DFT results

We ran PBE0-D3(BJ)/SMD//B3LYP-D4 on the aqueous oxidation of the Si-H bond of Si(AsH2)(SiH3)(OH)-H (a cluster model of silicon with arsenic) by H2O2 (3 additional explicit water molecules, 1 M etchant, stepwise oxidation) (remark: this method missed its lab check) and found that its Gibbs free energy of activation ΔG‡ at 25 °C for the greatest climb from the reactants or any previously reached minimum is 105.5 kJ/mol and its decadic logarithm of the Eyring–Polanyi rate per bond in s⁻¹ at 25 °C with etchant at 1 mol dm⁻³ is -5.7. When the reaction of H3PO4 with SiF3–OSi(OSiH3)3 (model compound for SiO2) that cleaves the Si–O linkage in aqueous solution (3 additional explicit H₂O, etchant at 1 mol L⁻¹, associative reaction path) is calculated with LC-ωPBE-D3(BJ)/SMD//B3LYP-D4 (remark: this method missed its lab check), the Gibbs free energy of activation ΔG‡ at 25 °C for the greatest climb from the reactants or any previously reached minimum is 47.4 kJ/mol and the decadic logarithm of the Eyring–Polanyi rate per bond in s⁻¹ at 25 °C with etchant at 1 mol dm⁻³ is 4.5. We ran DLPNO-CCSD(T)/CBS//B3LYP-D4 plus ωB97M-V/SMD solvation on the aqueous cleavage of the Si-Si bond of Si(SiH3)(CH3)(OH)-SiH3 (a cluster model of silicon with carbon) by OH⁻ (3 added explicit waters, c(etchant) = 1 mol/L, direct no-adduct path instead of the lowest path located) (remark: this method missed its lab check) and found that its Gibbs free energy of activation ΔG‡ at 25 °C for the greatest climb from the reactants or any previously reached minimum is 76.5 kJ/mol. We ran r²SCAN-D4/SMD//B3LYP-D4 on the combined attack of HF(aq) and H3O⁺(aq) that cleaves the Si–N bond in silicon nitride modeled as the cluster Si(NHSiH3)2(NH2)-NH2 (3 further explicit waters, etchant at 1 mol/L, its parts already together, a second alternative to the lowest path found, associative path) (remark: this method missed its lab check; rough, as a constrained structure stands in for a saddle; ωB97M-V's Si-N barriers are far below those from measured etch rates) and found that its Gibbs free energy of activation ΔG‡ at 25 °C for the greatest climb from the reactants or any previously reached minimum is 42.7 kJ/mol. When the aqueous cleavage of the Si-O bond of Si(OH)3-OC2H5 (a cluster model of deposited SiO2) by HF2⁻ (3 additional explicit water molecules, 1 M etchant, associative pathway, not the lowest path found) is calculated with LC-ωPBE-D3(BJ)/SMD//B3LYP-D4 (remark: this method missed its lab check), the Gibbs free energy of activation ΔG‡ at 25 °C for the greatest climb from the reactants or any previously reached minimum is 54.0 kJ/mol. When the aqueous cleavage of the Si-N bond of SiF3-N(SiH3)2 (a cluster model of silicon nitride) by water (helped by F⁻) (3 further explicit waters, etchant at 1 mol/L, associative path) is calculated with r²SCAN-D4/SMD//B3LYP-D4 (remark: this method missed its lab check; ωB97M-V's Si-N barriers are far below those from measured etch rates), the Gibbs free energy barrier at 25 °C (largest rise from the reactants or any preceding minimum, including off-path minima) is 57.1 kJ/mol and the decadic logarithm of the Eyring–Polanyi rate per bond in s⁻¹ at 25 °C with etchant at 1 mol dm⁻³ is 2.8. When the breaking of the Si-C bond in a cluster model of SiC or SiCO, Si(OH)F2-CH2SiH3, by H2O in the aqueous phase (3 additional explicit water molecules, pure water, associative pathway, not the lowest one found) is calculated with PBE0-D3(BJ)/SMD//B3LYP-D4 (remark: this method missed its lab check), the Gibbs free energy of activation ΔG‡ at 25 °C for the greatest climb from the reactants or any previously reached minimum is 159.5 kJ/mol. When Si-Si bond oxidation by H2O2 in water (silicon cluster model Si(OH)3-SiH3) (3 additional explicit water molecules, 1 M etchant, stepwise oxidation) is calculated with LC-ωPBE-D3(BJ)/SMD//B3LYP-D4 (remark: this method missed its lab check), the Gibbs free energy of activation ΔG‡ at 25 °C for the greatest climb from the reactants or any previously reached minimum is 125.7 kJ/mol and the decadic logarithm of the Eyring–Polanyi rate per bond in s⁻¹ at 25 °C with etchant at 1 mol dm⁻³ is -9.2. When Zr-N cleavage by F⁻(aq) in Zr(OH)3-NH2 (oxidized Zr nitride surface, cluster model) (pathway with the entering group first bound to the metal, at 1 M etchant with 3 more explicit waters) is calculated with ωB97M-V/SMD//B3LYP-D4 (remark: this method missed its lab check; the metal has fewer neighbors than in many solids, so may react far more easily than its film; the metal may hold too few waters; ωB97M-V's barriers on metals are below measured ones), the Gibbs free energy of activation ΔG‡ at 25 °C for the greatest climb from the reactants or any previously reached minimum is 39.1 kJ/mol and the decadic logarithm of the Eyring–Polanyi rate per bond in s⁻¹ at 25 °C with etchant at 1 mol dm⁻³ is 5.9. When the aqueous cleavage of the Si-C bond of Si(OH)3-CH3 (a cluster model of a low-k organosilicate) by two HF (3 further explicit waters, etchant at 1 mol/L, its parts already together, an alternative to the lowest path found, dissociative path) is calculated with LC-ωPBE-D3(BJ)/SMD//B3LYP-D4 (remark: this method missed its lab check; rough, as a constrained structure stands in for a saddle), the Gibbs free energy of activation ΔG‡ at 25 °C for the greatest climb from the reactants or any previously reached minimum is 176.8 kJ/mol. When the cleavage of the Si–Si bond in the Si cluster model SiH(SiH3)(OH)-SiH3 by aqueous HF2⁻ (3 additional explicit H₂O, etchant at 1 mol L⁻¹, associative reaction path) is calculated with ωB97M-V/C-PCM//B3LYP-D4 (remark: this method missed its lab check), the Gibbs free energy of activation ΔG‡ at 25 °C for the greatest climb from the reactants or any previously reached minimum is 61.5 kJ/mol and the decadic logarithm of the Eyring–Polanyi rate per bond in s⁻¹ at 25 °C with etchant at 1 mol dm⁻³ is 2.0. When the aqueous cleavage of the Si-O bond of SiF3-OSiH3 (a cluster model of SiO2) by H2F3⁻ (3 further explicit waters, etchant at 1 mol/L, an alternative to the lowest path found, associative path) is calculated with PBE0-D3(BJ)/SMD//B3LYP-D4 (remark: this method missed its lab check), the Gibbs free energy of activation ΔG‡ at 25 °C for the greatest climb from the reactants or any previously reached minimum is 34.3 kJ/mol. When H3PO4-assisted hydrolysis of the Si–O bond in the SiO2 cluster model Si(OH)3-OSiF3 in aqueous solution (3 additional explicit H₂O, etchant at 1 mol L⁻¹, associative reaction path) is calculated with ωB97M-V/SMD//B3LYP-D4 (remark: this method missed its lab check), the Gibbs free energy of activation ΔG‡ at 25 °C for the greatest climb from the reactants or any previously reached minimum is 78.6 kJ/mol, the decadic logarithm of the Eyring–Polanyi rate per bond in s⁻¹ at 25 °C with etchant at 1 mol dm⁻³ is -1.0 and the log k_2 (Eyring, per bond, k_2 in M⁻¹ s⁻¹, 25 °C, infinite dilution) is -1.0. When the aqueous cleavage of the Si-O bond of Si(OH)-O at a corner of the cage Si4O6, whose other corners bear H (a cluster model of SiO2) by water (3 further explicit waters, in pure water, an alternative to the lowest path found, associative path) is calculated with ωB97M-V/SMD//B3LYP-D4 (remark: this method missed its lab check), the Gibbs free energy of activation ΔG‡ at 25 °C for the greatest climb from the reactants or any previously reached minimum is 67.7 kJ/mol. When the reaction of HF with Zr(OH)2F–OZr(OH)3 (model compound for ZrO2) that cleaves the Zr–O linkage in aqueous solution (3 further explicit waters, etchant at 1 mol/L, a second alternative to the lowest path found, a path on which the metal first binds the new group) is calculated with r²SCAN-D4/SMD//B3LYP-D4 (remark: this method missed its lab check; the metal has fewer neighbors than in many solids, so may react far more easily than its film; the metal may hold too few waters; ωB97M-V's barriers on metals are below measured ones; forms with a further bridge, which can be much lower, were left out), the Gibbs free energy of activation ΔG‡ at 25 °C for the greatest climb from the reactants or any previously reached minimum is 43.8 kJ/mol. We ran r²SCAN-D4/SMD//B3LYP-D4 on the Si-C bond-breaking step in wet etching of low-k SiCOH (modeled by the Si(CH3)3-CH3 cluster) by aqueous OH⁻ (3 extra explicit H2O, [etchant] = 1 M, direct route, no adduct) (remark: this method missed its lab check; B3LYP-D4 and ωB97M-V disagree, so the saddle may be misplaced) and found that its Gibbs free energy of activation ΔG‡ at 25 °C for the greatest climb from the reactants or any previously reached minimum is 172.6 kJ/mol and its decadic logarithm of the Eyring–Polanyi rate per bond in s⁻¹ at 25 °C with etchant at 1 mol dm⁻³ is -17.5.